First-principles data

Formula; Symmetry; System; Theory; Specific surface energy [J m-2]
GdCdSn; P6_3/mmc; (11-20) slab; r2SCAN meta-GGA; 0.96
ZrTi3N; Cmcm; (011) slab; r2SCAN meta-GGA; 1.92
Y2Cu2Se; R-3m; (01-15) slab; r2SCAN+D4; 1.07
CeGa2; P6/mmm; (10-11) slab; r2SCAN meta-GGA; 1.03
ZrWMo; Imma; (112) slab; r2SCAN meta-GGA; 2.99
Mg2Al2Se5; P-3m1; (0001) surface; r2SCAN+rVV10; 0.12
PdS2Cl6; P-1; (01-2) slab; r2SCAN+rVV10; 0.16
Mn2Fe5Al; I4/mmm; (114) slab; r2SCAN meta-GGA; 2.15